Calculations on Al7PAs6 (R3m) with HSE03 yield a theoretical bandgap of 1.9 eV.
Calculations on In4NPAs2 (P-4m2) with r2SCAN meta-GGA yield a V/N of 24 Å³ per atom.
With DFT-LDA, we obtain for boron nitride (No. 42) (+3% shear strain between [100] and [010]) a hole eff. mass (directional harmonic avg.) of 0.896 m_0, a strain energy per atom of 0.342 meV per atom and a σ_shear of 0.421 GPa.
Calculations on SrCaSi4O10 (P1) with r2SCAN meta-GGA yield an electron effective mass m* of 0.44 m_0.
Calculations on CdHgSTe (No. 160) (+2% biaxial strain in the (0001) plane) with SG4 (remark: without LO-TO splitting) yield a highest phonon wavenumber at q = 0 (without LO–TO splitting) of 255 cm-1.
Calculations on PbSn5Se8 (No. 12) with HSE06 hybrid DFT (remark: doubtful: it includes the strain energy of another functional's geometry) yield a formation energy from the elements of -0.4 eV atom⁻¹.
Calculations on La4Bi3Te (P2/c) (+0.5% biaxial strain in the (100) plane) with HSE06 hybrid DFT yield a V/N of 36 Å³ per atom.
With HSE06+D3(BJ), we obtain for V2SnS5Te (No. 156) (on the lattice of SnMo2S5Te) a theoretical bandgap of 0.0 eV.
Calculations on AlGa7P4Sb4 (No. 160) with DFT (PBEsol) yield a theoretical bandgap of 0.0 eV.
With PET-OMAD-S (machine-learned potential), we obtain for InAl3Zn4Rh4Ir4 (No. 111) a formation energy from the elements of -0.6 eV atom⁻¹.
Calculations on AlGaPd2Cd4 (No. 187) (-1.2% biaxial strain in the (0001) plane) with r2SCAN meta-GGA yield a cell parameter a of 4.348 Å, a c of 8.899 Å, a crystallographic density Dx of 8.653 g cm⁻³, an average nearest-neighbor distance of 2.689 Å, a shortest center-to-vertex distance in the Pd coordination polyhedron of 2.510 Å and a largest Pd–ligand distance in the first coordination shell of 2.946 Å.
With PET-OMat-S (machine-learned potential), we obtain for Al2SSe2 (No. 9) a bulk modulus K of 26 GPa.
Calculations on Ti2Rh2Co2ZnAl (P-4m2) with MS0 yield a density of states within about 0.2 eV of the Fermi energy of 0.634 states/eV per atom.
Calculations on SnInAu2 (No. 123) with HSE06 hybrid DFT yield a formation energy from the elements of 0.0 eV atom⁻¹.
With r2SCAN meta-GGA, we obtain for Zn4SSe3 (Pm) a V/N of 22 Å³ per atom.
With rev-vdW-DF2, we obtain for Al3FeRu4 (No. 123) (-2.25% uniaxial strain along [001]) a density of states within about 0.4 eV of the Fermi energy of 0.670 states/eV per atom and a largest local spin magnetic moment μ_spin of 2.273 μ_B.
With DFT (PBEsol), we obtain for 4H-germanium carbide a hole eff. mass (directional harmonic avg.) of 0.457 m_0.
Calculations on In8Rh4Co2SrBa (No. 10) with PET-OMat-S (machine-learned potential) yield a V/N of 22 Å³ per atom.
With HSE06 hybrid DFT, we obtain for delafossite AgAlO2 (R-3m) (-0.75% uniaxial strain along [11-20]) a c of 18.34 Å, a crystallographic density Dx of 6.307 g cm⁻³, an average nearest-neighbor distance of 1.961 Å, a shortest center-to-vertex distance in the O coordination polyhedron of 1.914 Å, a largest O–ligand distance in the first coordination shell of 2.101 Å and a mean strain normal to the load axis of 0.137 %. In experiments on unstrained AgAlO2 (R-3m), a = 2.89, c = 18.27 Å.
With r2SCAN meta-GGA, we obtain for SnNiRhLaSb (No. 129) (-2% biaxial strain in the (100) plane) a c of 10.29 Å, a crystallographic density Dx of 8.896 g cm⁻³, an average nearest-neighbor distance of 2.672 Å, a shortest center-to-vertex distance in the La coordination polyhedron of 3.327 Å, a largest La–ligand distance in the first coordination shell of 3.450 Å and a (100) out-of-plane strain of 1.748 %.
With DFT (PBEsol), we obtain for barium titanate (No. 11) a hole eff. mass (directional harmonic avg.) of 1.650 m_0.
Calculations on Cu6Sc2Ge (No. 12) (+3% uniaxial strain along [100]) with r2SCAN meta-GGA (remark: doubtful) yield a strain energy per atom of 4.283 meV per atom.
Calculations on YMnFeSi2 (F222) (at 12 GPa) with DFT-LDA yield a magnetization M of 0.4 μ_B/atom.
With HSE06 hybrid DFT, we obtain for InAu2Fe (No. 47) (+3% uniaxial strain along [100], other dimensions held) a theoretical bandgap of 0.0 eV.
Calculations on rocksalt mercuric oxide (No. 225) (started as I4/mmm) with MS-PBEl yield a formation energy from the elements of 0.0 eV atom⁻¹. In the lab, HgO (red, orthorhombic, Pnma) shows a formation enthalpy of -90.7 kJ/mol, or -0.47 eV/atom (298 K).
With HSE06 hybrid DFT, we obtain for Ga4InPAs4 (No. 160) (at 4 GPa) a V/N of 22 Å³ per atom.
With HSE12s, we obtain for NpNi2Ge2 (I4/mmm) (remark: not the ground state) a density of states within about 0.2 eV of the Fermi energy of 0.422 states/eV per atom, a spin polarization near EF of 8.14 % and a largest local spin magnetic moment μ_spin of 3.155 μ_B.
Calculations on Zn2In2S5 (R3m) (-0.75% biaxial strain in the (11-20) plane) with HSE06+D3 yield a theoretical direct band gap of 1.099 eV, a strain energy per atom of 0.914 meV per atom and a mean biaxial stress (tension positive) of -0.743 GPa. In the lab, unstrained Zn2In2S5 (IIIa, R3m) shows a band gap of 2.62 eV (300 K, direct, E perpendicular to c, reflection).
Calculations on AuCu3-type Pb3U with r2SCAN meta-GGA (remark: not the ground state; doubtful: the cell isn't fully relaxed) yield an elastic stiffness c12 of 71.13 GPa, an elastic stiffness c44 of 35.33 GPa, a largest local spin magnetic moment μ_spin of 2.571 μ_B and a polycrystalline Poisson's ratio ν (Hill average) of 0.371. Measurements on it find an ordered moment of 1.7 μB (AuCu3 type, for U, neutron diffraction or Mössbauer).
With AM05, we obtain for Ag12Sn3Au (Fmm2) (remark: doubtful: it includes the strain energy of another functional's geometry) a formation energy from the elements of 0.0 eV atom⁻¹.
Calculations on Zn9Se8 (Fm-3m) with SevenNet-l3i5 (machine-learned potential) (remark: without LO-TO splitting) yield a highest phonon wavenumber at q = 0 (without LO–TO splitting) of 203 cm-1.
With DFT (PBEsol), we obtain for TeSe3O (No. 1) an electron effective mass m* of 0.78 m_0.